{"formula": "transition state of the gas-phase reaction MoOF4 + Si(NH2)4 → MoO(NHSi(NH2)3)F3 + HF", "case": "singlet path; second reactant: a molecular model of an amino group; surface modeled: silicon nitride", "xc": "ωB97X-D3(BJ)", "imaginary frequency ν‡ (absolute value) [1/cm]": 574, "net charge of the first reactant fragment from Hirshfeld population analysis [e]": -0.11}
{"formula": "transfer of one H atom from adsorbed cyclo[CH(SiH)CHCHCHCH] to the surface, giving cyclo[CH(Si)CHCHCHCH]*, on the silicon-terminated (10-12) facet of TaSi2", "xc": "harmonic transition-state theory on RPBE//rev-vdW-DF2", "log10 of the forward rate constant in s⁻¹ at 200 °C": 13.0, "log10 of the forward rate constant in s⁻¹ at 300 °C": 13.1, "log10 of the forward rate constant in s⁻¹ at 400 °C": 13.1, "log10 of the backward rate constant in site⁻¹ s⁻¹ at 300 °C and unit coverages": 11.0}